Formula & System & Method & Shortest bond length Cu-Cu [Å] & Longest bond length Cu-Cu [Å] \\
\hline
bare Cu(110) & surface Cu atom (bonded to 12 Cu; 2.5 Å below the surface's top heavy atom; one of 12 alike) & r2SCAN+rVV10 & 2.45 & 2.55 \\